Calculated properties

Ru(0001) slab with an ordered (2×2) overlayer of O adatoms in threefold hcp positions (¼ monolayer), surface Ru atom (bonded to H and 9 Ru, and to Si of the adsorbate; 1.2 Å below the adsorbate-free surface's top heavy atom) beside intact adsorbed SiH2(NEt2)2, coverage 0.57 per nm² by r²SCAN on r²SCAN+rVV10 geometries (remark: partly dissociated, with a bond stretched by over 18%; at best metastable, as a reacted form is lower; a bond of the surface opens) → Ru Bader charge (ground state) -0.24 e, q_Bader(Ru) with the core hole (hole charge included) -0.51 e
an NbOI2-type monolayer of TiOI2, relaxed from a polar start by LDA (remark: not checked against measurements; rough, as the gap is nearly or fully closed) → valence-band maximum (VBM) vs. vacuum above the slab -5.224 eV, conduction band minimum relative to the top vacuum level -5.306 eV
GaAs, substitutional tellurium impurity at the arsenic site complexed with a substitutional nitrogen impurity at the arsenic site (Te_As–N_As), charge +1, Cs symmetry, local vibrational mode: the 3rd highest of 3 by r²SCAN → KE(defect N)/KE(mode) 0.94, fraction of the mode's kinetic energy on a Ga atom 2.09 Å from the defect's N atom 0.02, angular deviation from ⟨111⟩ of the motion of the nitrogen atom in the defect 10 degrees
MoO₂Cl₂ + Ga(CH₃)₃ → MoO₂(CH₃)Cl + Ga(CH₃)₂Cl (gas-phase ligand exchange) by ωB97M-V//ωB97X-D3(BJ) (remark: not checked against measurements) → enthalpy of reaction at 298 K -34.2 kJ mol⁻¹, ΔG_r at 1 bar and 100 °C -37.7 kJ mol⁻¹, ΔG_r at 1 bar and 200 °C -39.0 kJ mol⁻¹, ΔG_r at 1 bar and 300 °C -40.4 kJ mol⁻¹, ΔG_r at 1 bar and 400 °C -41.9 kJ mol⁻¹
monoclinic HfO2 (P21/c), S on O's site next to Y on Hf's site, charge 0, spin 1/2, on the O site with 3 Hf at a mean 2.08 Å, about C1 symmetry, nucleus: O with 3 Hf at 2.11 to 2.24 Å and 1 Y at 2.32 Å, 2.92 Å from the atom with the most spin by PBEsol on HSE06 geometries (remark: this charge is never the stable one) → isotropic ¹⁷O HFCC -10.4 MHz, ¹⁷O anisotropic hfi parameter (A∥ − a)/2 -6.44 MHz, ¹⁷O quadrupolar coupling constant C_Q 0.50 MHz, Voronoi spin population of the atom 0.045 electrons
α-cristobalite SiO₂(101) surface with 4.9 single silanol groups per nm², band of the O-H stretch of hydrogen-bonded OH bonded to Si (the higher in wavenumber of 2 such; one mode per cell) at the reacting site before the step Zr-O-H* + HfCl4 → Zr-O-HfCl3* + HCl (earlier: ZrCl4 binds at O-H and loses Cl as HCl, then H2O replaces the grafted group's Cl with OH, releasing HCl (three times)), 1.6 nm² cell by rev-vdW-DF2 (remark: not checked against measurements) → infrared band strength per cell for out-of-plane polarisation 350 km/mol
In-Ga-Zn oxide (amorphous, 2:3:1 metal atomic ratio), Ga atom (bonded to 4 O; 3.68 Å from the defect) at an O vacancy holding one H (charge -1; as H on metal; the missing O was bonded to 3 In; nearest metals In at 1.8 Å, In at 2.3 Å, In at 2.5 Å, Zn at 2.9 Å and Ga at 3.0 Å) by LAK on r²SCAN geometries (remark: such values missed their lab check; a learned potential made the glass; metals trap two of the electrons, and in HSE06 such forms are almost never as stable as charge +1) → ⁷¹Ga quadrupolar coupling constant C_Q -9.7 MHz
W(110), with half a layer of O in threefold hollows (2×1), Ti atom (in C6H18N3Ti; bonded to 3 N, and to 2 O of the surface) of the adsorbed product of the step Ti(NMe2)4 → Ti(NMe2)3* + NMe2*, coverage 0.88 per nm² by RPBE ΔSCF on r²SCAN+rVV10 geometries (remark: not checked against measurements; the product may have lower forms; less sure for a transition metal in a compound) → core-level Ti 2p3/2 binding-energy shift (relative to Ti bonded to 4 N in gaseous Ti(NMe2)4, after adding the adsorbate-free surface's work function) -0.30 eV
clean Si(001)-2×1, strained by +1.5% in its plane, neutral Ga atom on Si's site, 2.44 nm² cell by rev-vdW-DF2//r²SCAN+rVV10 (remark: r2SCAN+rVV10 missed its lab check; a bare dimer is flat rather than buckled in some state; may include the trapping of the dopant's carrier; on this stretched face a flat dimer may be lower) → segregation energy from layer 9 to the surface layer, negative if favorable -1.08 eV, energy of the atom in the second layer relative to the ninth layer -0.57 eV, segregation energy from layer 9 to layer 3 (between dimer rows), negative if favorable -0.24 eV, E_seg, 9th → 3rd layer, under a dimer row (negative if favorable) -0.51 eV, layer-9-to-layer-4 segregation energy, inter-row position, negative values favour segregation -0.21 eV, E_seg, 9th → 4th layer, under a dimer row (negative if favorable) -0.02 eV
the gas-phase protolysis Ti(N(CH3)2)4 + H2O2 → Ti(N(CH3)2)3(OOH) + HN(CH3)2 by ωB97X-D3(BJ) → entropy of reaction at 298 K and 1 bar 4.2 J/(mol K), ZPE correction to ΔH_rxn 6.6 kJ mol⁻¹
cubic C (#227), selenium at a substitutional site (Se_C), charge +1, spin 1/2, about Cs symmetry, nucleus: C with 4 C at 1.52 to 1.57 Å, 2.45 Å from the atom with the most spin, mean of 2 alike by HSE → carbon-13 contact hyperfine coupling 47.0 MHz, b(¹³C) (where A∥ = a + 2b) 0.83 MHz, Voronoi spin population of the atom 0.024 electrons, local s-channel spin population (PAW-sphere projection) 0.006 electrons, p-orbital spin population in the atom's PAW sphere -0.002 electrons
reaction Rh(cod)(Cp)* → Rh(cyclo[CCHCHCHCH])(cod)* + H* on Rh(211) precovered with 11.2 H per nm², 1.78 nm² cell, cod: 1,5-cyclooctadiene by harmonic transition-state theory on RPBE//rev-vdW-DF2 (remark: an adsorbate's ring lies on the surface, and has nearly left its metal; may be too fast, as any rise to the separated fragments isn't counted; the reactant is unbound in this method, so this means little) → log10(k_f/s⁻¹) at 200 °C -5.3, log10(k_f/s⁻¹) at 300 °C -2.1, log10(k_f/s⁻¹) at 400 °C 0.1
amorphous indium gallium oxide with an atomic In:Ga ratio of 2:1, In atom (bonded to 5 O at 2.08 to 2.38 Å), defect-free, quenched sample 5 by r²SCAN (remark: such values missed their lab check, which had only other elements; a learned potential made the glass) → ¹¹⁵In NQCC (C_Q) 234 MHz, quadrupolar asymmetry parameter η_Q 0.89
AlH3(N(CH3)3) adsorbed on Al/Ir-terminated IrAl(110) precovered with 9.8 F per nm², 1.02 nm² cell by rev-vdW-DF2 (remark: the surface itself rearranges; a bond is so stretched that an adsorbate may be little more than its pieces; the layer rearranges into a lower form than its reference; it may split as it lands; the layer has a lower arrangement that the search missed; the search may have missed a lower arrangement of the layer; may include a further rebuilding of the surface) → closest Al(ads)–Ir(surf) contact 2.52 Å, minimum Al(ads)-Al(surf) bond distance 2.75 Å, closest H(ads)–Ir(surf) contact 1.64 Å, closest H(ads)–Al(surf) contact 1.76 Å, adsorbate Al–N bond length 2.01 Å, maximum C–N bond distance in the adsorbate 1.50 Å
tetragonal (P42/nmc) ZrO₂ doped with 6.25 at.% Sn (cation basis), clamped to the polar phase's (001) plane at -2% biaxial strain, in its own lowest orientation, one quasi-random Zr30Sn2O64 cell by LDA (remark: not checked against measurements) → min(a_pc, b_pc, c_pc) 4.914 Å, intermediate pseudocubic lattice parameter 5.112 Å, largest of the three pseudocubic cell lengths 5.145 Å
bare β-Ga2O3(010), surface O atom (bonded to 2 Ga, and to Hf of the adsorbate; 0.1 Å below the adsorbate-free surface's top heavy atom; one of 2 alike) beside intact adsorbed Hf(NMe2)4, coverage 0.73 per nm² by HSE06 ΔSCF on r²SCAN+rVV10 geometries (remark: its lab check passed, but had no case like this; the surface is metastable, as it has a lower form; partly dissociated, with a bond stretched by over 18%; a bond of the surface opens) → binding energy E_b of the oxygen 1s level with respect to the vacuum level of the surface without adsorbates (calibrated to one measured line) 536.30 eV, O 1s binding energy shift relative to the substrate peak 0.01 eV